GGA-PBEsol predicts that tetragonal intermetallic TiVAl2 (I4/mmm) has a net moment of 0.00 μB/atom. r²SCAN gives Ag8InAl6MoF32 (P-1) (remark: the magnetic order is undecided) a net moment of 0.06 μB/atom. r²SCAN predicts that tetragonal intermetallic Ni3Cd2Ga2 (I4/mmm) has a net moment of 0.00 μB/atom. HSE gives tetragonal Ba3Zn2Sc2As2O5 (I4/mmm) a net moment of 0.00 μB/atom.